Calculated properties

hafnium zirconium titanium germanide (Hf3ZrTi2Ge3) (space group Amm2)
functional: SG4
remark: doubtful: it includes the strain energy of another functional's geometry
E_mix (ref. HfTiGe and HfZrGe, both P-62m): 12.16 meV/atom